First-principles data

We ran r2SCAN+U on SrCoRuO₅ (strontium cobalt ruthenium oxide) (space group C2/c, No. 15) and found that its formation energy is -1.66 eV/atom.
When a (112̄1) slab of GdCo₃B₂ (gadolinium cobalt boride) (space group P6/mmm, No. 191) is calculated with r²SCAN, the surface energy is 2.27 J/m2.
When MgNi3Si2 (space group C2/m) is calculated with r²SCAN, the density is 5.52 g/cm³, the energy above competing phases is 58 meV/atom, the cohesive energy is 4.61 eV/atom and the states at Fermi level is 0.43 per eV per atom.
We ran r2SCAN+rVV10 on ordered CdTe₀.₅Se₀.₅ (space group I4̄2d, No. 122) and found that its volume is 31.4 Å³/atom.